BHN(C(CH3)(NCH3))(CH3)* → Me-amd* + BH* on the Ru(0001) surface, Me-amd: N,N'-dimethylacetamidinate by rev-vdW-DF2 (remark: not checked against measurements) -> reaction energy (each species adsorbed separately) 0.70 eV
adsorbed Ir(CH3C(O)CHC(CH2)O)(CO)2 on the aluminum/iridium-terminated (110) surface of IrAl by RPBE//rev-vdW-DF2 (remark: the same calculation in rev-vdW-DF2 missed its lab check) -> formation energy (against Ir(s), CH4(g), H2O(g) and H2(g)) 10.10 eV
Bi2 Tl1 [P6/mmm, No. 191], r2SCAN structure by GGA-PBEsol (remark: without dispersion, so weakly bound layers or chains may lie too far apart; the lattice has imaginary phonons at 295 K in one or more functionals) -> mean Fermi velocity 12.3 ×10⁵ m/s
polar orthorhombic (Pca21) HfO2 with Mg on 3.12% of the cation sites and compensating vacancies on 1.56% of the O sites, clamped to the polar phase's (111) plane at -2% biaxial strain, in its own lowest orientation, one quasi-random Hf31MgO63 cell by r2SCAN+rVV10 -> mean Bader charge of Mg 1.76 e, mean Bader charge of Hf 2.72 e, mean Bader charge of O -1.37 e